DFT results

* α-NaVO3, (001) facet, slab thickness = 11.2 Å: GGA-PBE valence band maximum below the vacuum level 6.94 eV
* As2 Ga3 Sb1 (Imm2), (100) facet, slab thickness = 8.2 Å: HSE06@PBE valence band maximum below the vacuum level 5.12 eV